* silicon(110) covered by zinc tin phosphide (110): r2SCAN+rVV10 with HSE06 band edges (remark: not checked against measurements) valence offset (film less substrate) -0.20 eV, conduction offset (film less substrate) 0.40 eV
* rhodium trifluoride (01-12) covered by zinc oxide (10-10): r2SCAN+rVV10 with HSE06 band edges valence offset (film less substrate) 0.32 eV, conduction offset (film less substrate) -0.36 eV
* P21/c Ba3As14(010) on F-43m BN(110): r2SCAN+rVV10 with HSE06 band edges valence offset (film less substrate) 2.03 eV, conduction offset (film less substrate) -2.01 eV
* hexagonal cadmium selenide (11-20) covered by barium hexafluorotitanate (10-10): r2SCAN+rVV10 with HSE06 band edges valence offset (film less substrate) -4.80 eV, conduction offset (film less substrate) 0.38 eV